DFT results

DFT (r2SCAN) run on Sc8Sn2Te (space group C2/m) finished: plasma energy ħω_p = 1.06 eV, rms band velocity at the Fermi level = 1.32 ×10⁵ m/s, resistivity–mean free path product (ρλ) = 63.0 ×10⁻¹⁶ Ω m², minimum unscreened plasma frequency = 0.82 eV, highest plasma frequency ωp in any direction = 1.16 eV, figure of merit ρλ along the optimal transport axis = 51.4 ×10⁻¹⁶ Ω m²